First-principles data

Task: estimate the PBEsol+SOC result for Hf3Co (P4/mmm).
Answer: DOS within ~0.2 eV of EF 1.079 states/eV per atom

Task: estimate the HSE06 hybrid DFT result for tetragonal CuAl (I4_1/amd, tetragonal).
Answer: DOS within ~0.2 eV of EF 0.289 states/eV per atom and mean Fermi velocity ⟨vF⟩ 10.25 10⁵ m/s

Task: estimate the r2SCAN+D3(BJ) result for B2 YIn (Pm-3m).
Answer: DOS within ~0.2 eV of EF 0.456 states/eV per atom, mean Fermi velocity ⟨vF⟩ 4.669 10⁵ m/s, direction-averaged Drude plasma frequency 3.668 eV and (ρλ)_avg over directions 23.60 10⁻¹⁶ Ω m²

Task: estimate the r2SCAN meta-GGA result for cubic AgAlY2 (Fm-3m, cubic).
Answer: DOS within ~0.2 eV of EF 0.624 states/eV per atom, mean Fermi velocity ⟨vF⟩ 3.347 10⁵ m/s, direction-averaged Drude plasma frequency 3.098 eV and (ρλ)_avg over directions 20.91 10⁻¹⁶ Ω m²

Task: estimate the MS-B86bl result for monoclinic ReW2TaP4 (C2, monoclinic).
Answer: DOS within ~0.2 eV of EF 0.413 states/eV per atom

Task: estimate the r2SCAN meta-GGA result for HfV2C (Cmmm).
Answer: DOS within ~0.2 eV of EF 0.709 states/eV per atom, mean Fermi velocity ⟨vF⟩ 3.010 10⁵ m/s, direction-averaged Drude plasma frequency 4.040 eV and (ρλ)_avg over directions 11.62 10⁻¹⁶ Ω m²

Q: What does HSE06 hybrid DFT give for hexagonal molybdenum phosphide (shear strain of +3% between the [0001] and [11-20] directions)?
A: The DOS within ~0.2 eV of EF is 0.288 states/eV per atom, the mean Fermi velocity ⟨vF⟩ is 7.875 10⁵ m/s, the energy difference ΔE with respect to the unstrained lattice is 7.572 meV/atom and the shearing stress is 5.742 GPa.

Task: estimate the SG4 result for hexagonal Cu3O (P6_322, hexagonal) (in the Cu3N lattice).
Answer: DOS within ~0.2 eV of EF 0.203 states/eV per atom